When an In atom (neighbours O at 2.17, 2.18, 2.20 and 2.30 Å; nearest metal Zn at 3.07 Å; 5.39 Å from the defect) with the most spin in its sphere at an O vacancy (charge +1; the missing O was bonded to 1 In, 1 Ga and 2 Zn; nearest metals Ga at 2.0 Å, In at 2.1 Å, Zn at 2.7 Å, Zn at 2.8 Å and In at 3.3 Å) in low-density amorphous InGaZnO$_4$ (4.75 g/cm³) is calculated with LAK on r²SCAN geometries (remark: a learned potential made the glass; this form is never the stable one in HSE06), the N$_s$↑ − N$_s$↓ in the atom's PAW sphere is 0.119 electrons, the α minus β p-electron population in the atom's PAW sphere is 0.047 electrons and the d-orbital spin population in the atom's PAW sphere is 0.005 electrons.

We ran HSE06 on r²SCAN geometries on a Zn atom (neighbours O at 1.96, 2.00, 2.12 and 2.20 Å; H at 1.88 Å; nearest metal Zn at 2.74 Å; 1.88 Å from the defect) at an O vacancy holding one H (charge 0; as H on metal; the missing O was bonded to 4 Zn; nearest metals Zn at 1.9 Å, Zn at 1.9 Å, Zn at 2.2 Å, Zn at 2.7 Å and Zn at 2.9 Å) in amorphous Ga-Zn oxide (Ga:Zn = 1:5) (remark: a learned potential made the glass; it may ionize in a larger cell; this form is never the stable one in HSE06) and found that its N$_s$↑ − N$_s$↓ in the atom's PAW sphere is 0.005 electrons, its α minus β p-electron population in the atom's PAW sphere is 0.005 electrons and its d-orbital spin population in the atom's PAW sphere is 0.002 electrons.